DFT results

Compound	Space group	System	Method	Remark	Result
sapphire (aluminium oxide)	-	(Hf_Al–F_O) defect complex, most favourable atomic arrangement for each defect charge	HSE	the supercell may bias an open shell's anisotropy; not checked against measurements	rate of change of the formation energy with equibiaxial tensile strain in (001), charge +1, Fermi level at the top of the valence band -196 meV/%; lowest slope of formation energy vs. tensile strain among defect orientations, uniaxial stress along [100], charge +1, Fermi level at the valence band maximum -127 meV/%; upper limit over orientations of the formation energy vs. tensile strain slope, uniaxial stress along [100], charge +1, Fermi energy at the valence band edge -26 meV/%
magnesia	#225	(Ti_Mg–Li_Mg) defect complex, most favourable atomic arrangement for each defect charge	DD-r2SCAN	the supercell may bias an open shell's anisotropy; not checked against measurements	lower bound over defect orientations of the formation energy change per unit tensile biaxial strain in the (001) plane, defect charge 0 -38 meV/%; upper bound over defect orientations of the formation energy change per unit tensile biaxial strain in the (001) plane, defect charge 0 1 meV/%; lowest slope of formation energy vs. tensile strain among defect orientations, uniaxial stress along [110], charge 0 -18 meV/%; dE_f/dε for uniaxial stress ∥ [110] (ε > 0 in tension, q = 0, max. over orientations) 0 meV/%
low quartz (silicon dioxide)	-	(Na_i–C_Si) defect complex, most favourable atomic arrangement for each defect charge	HSE	the pair may not be bound; the supercell may bias an open shell's anisotropy; not checked against measurements	rate of change of the formation energy with equibiaxial tensile strain in (001), charge +2, Fermi level at the top of the valence band 6 meV/%; lowest slope of formation energy vs. tensile strain among defect orientations, uniaxial stress along [100], charge +2, Fermi level at the valence band maximum -47 meV/%; upper limit over orientations of the formation energy vs. tensile strain slope, uniaxial stress along [100], charge +2, Fermi energy at the valence band edge 76 meV/%
cubic yttrium(III) oxide	-	(N_O–N_O) defect complex, most favourable atomic arrangement for each defect charge	HSE	depends on the cell's size; not checked against measurements	(dE_f/dε_∥)_min over orientations, (001) biaxial strain, tension positive, q = +4, EF = E_VBM -210 meV/%; max. slope of formation energy vs. (001) biaxial tensile strain across orientational variants of the defect, q = +4, EF = VBM -111 meV/%; lowest slope of formation energy vs. tensile strain among defect orientations, uniaxial stress along [110], charge +4, Fermi level at the valence band maximum -119 meV/%; upper limit over orientations of the formation energy vs. tensile strain slope, uniaxial stress along [110], charge +4, Fermi energy at the valence band edge 4 meV/%
rhombohedral lanthanum aluminum oxide	#167	Co_Al, most favourable atomic arrangement for each defect charge	HSE	rough, as the host's stress is far from linear; the supercell may bias an open shell's anisotropy; not checked against measurements	rate of change of the formation energy with equibiaxial tensile strain in (001), charge -1, Fermi level at the top of the valence band -201 meV/%; linear coefficient of E_f(ε) for uniaxial stress in the [100] direction, ε > 0 in tension, charge state -1, εF at the VBM -44 meV/%
m-zirconium oxide	-	(Nb_Zr–Mg_Zr) defect complex, most favourable atomic arrangement for each defect charge	DD-r2SCAN	the supercell may bias an open shell's anisotropy; not checked against measurements	rate of change of the formation energy with equibiaxial tensile strain in (001), charge -2, Fermi level at the top of the valence band -3 meV/%; linear coefficient of E_f(ε) for uniaxial stress in the [100] direction, ε > 0 in tension, charge state -2, εF at the VBM -79 meV/%
monoclinic hafnium dioxide	#14	(Y_Hf–F_O) defect complex, most favourable atomic arrangement for each defect charge	DD-r2SCAN	the supercell may bias an open shell's anisotropy; not checked against measurements	rate of change of the formation energy with equibiaxial tensile strain in (001), charge -1, Fermi level at the top of the valence band -148 meV/%; linear coefficient of E_f(ε) for uniaxial stress in the [100] direction, ε > 0 in tension, charge state -1, εF at the VBM -121 meV/%
beta-gallia	#12	(Li_i–Fe_Ga) defect complex, most favourable atomic arrangement for each defect charge	r²SCAN	the supercell may bias an open shell's anisotropy; not checked against measurements	slope of the defect formation energy versus biaxial strain in the (001) plane (tensile positive) for charge state 0 -216 meV/%; strain derivative of the defect formation energy under uniaxial tension along [100], charge state 0 -105 meV/%
bixbyite indium sesquioxide	#206	(Zn_In–F_O) defect complex, most favourable atomic arrangement for each defect charge	HSE	the supercell may bias an open shell's anisotropy; not checked against measurements	(dE_f/dε_∥)_min over orientations, (001) biaxial strain, tension positive, q = +1, EF = E_VBM -16 meV/%; max. slope of formation energy vs. (001) biaxial tensile strain across orientational variants of the defect, q = +1, EF = VBM 77 meV/%; lowest slope of formation energy vs. tensile strain among defect orientations, uniaxial stress along [110], charge +1, Fermi level at the valence band maximum -18 meV/%; upper limit over orientations of the formation energy vs. tensile strain slope, uniaxial stress along [110], charge +1, Fermi energy at the valence band edge 65 meV/%
hexagonal lanthanum(III) oxide	-	(Y_La–Y_La) defect complex, most favourable atomic arrangement for each defect charge	DD-r2SCAN	the supercell may bias an open shell's anisotropy; not checked against measurements	rate of change of the formation energy with equibiaxial tensile strain in (001), charge +1, Fermi level at the top of the valence band 109 meV/%; lowest slope of formation energy vs. tensile strain among defect orientations, uniaxial stress along [100], charge +1, Fermi level at the valence band maximum 10 meV/%; upper limit over orientations of the formation energy vs. tensile strain slope, uniaxial stress along [100], charge +1, Fermi energy at the valence band edge 27 meV/%
rutile stannic oxide	#136	(Zn_Sn–N_O) defect complex, most favourable atomic arrangement for each defect charge	HSE	the supercell may bias an open shell's anisotropy; not checked against measurements	slope of the defect formation energy versus biaxial strain in the (001) plane (tensile positive) for charge state 0 17 meV/%; lowest slope of formation energy vs. tensile strain among defect orientations, uniaxial stress along [100], charge 0 -36 meV/%; dE_f/dε for uniaxial stress ∥ [100] (ε > 0 in tension, q = 0, max. over orientations) 43 meV/%
hafnon (hafnium orthosilicate)	-	(Ti_Hf–B_Si) defect complex, most favourable atomic arrangement for each defect charge	r²SCAN	the pair may not be bound; the supercell may bias an open shell's anisotropy; not checked against measurements	rate of change of the formation energy with equibiaxial tensile strain in (001), charge -3, Fermi level at the top of the valence band -25 meV/%; lowest slope of formation energy vs. tensile strain among defect orientations, uniaxial stress along [100], charge -3, Fermi level at the valence band maximum -34 meV/%; upper limit over orientations of the formation energy vs. tensile strain slope, uniaxial stress along [100], charge -3, Fermi energy at the valence band edge 10 meV/%
beta-trisilicon tetranitride	-	(Si_N–Mg_Si) defect complex, most favourable atomic arrangement for each defect charge	r²SCAN	the supercell may bias an open shell's anisotropy; not checked against measurements	slope of the defect formation energy versus biaxial strain in the (001) plane (tensile positive) for charge state 0 -356 meV/%; lowest slope of formation energy vs. tensile strain among defect orientations, uniaxial stress along [100], charge 0 -174 meV/%; dE_f/dε for uniaxial stress ∥ [100] (ε > 0 in tension, q = 0, max. over orientations) -65 meV/%
ordered Hf0.5Zr0.5O2	#7	(Ta_Hf–Sc_Hf) defect complex, ordered alloy, ground-state structure in each charge state	DD-r2SCAN	the supercell may bias an open shell's anisotropy; not checked against measurements	rate of change of the formation energy with equibiaxial tensile strain in (001), charge -1, Fermi level at the top of the valence band 31 meV/%; linear coefficient of E_f(ε) for uniaxial stress in the [100] direction, ε > 0 in tension, charge state -1, εF at the VBM 39 meV/%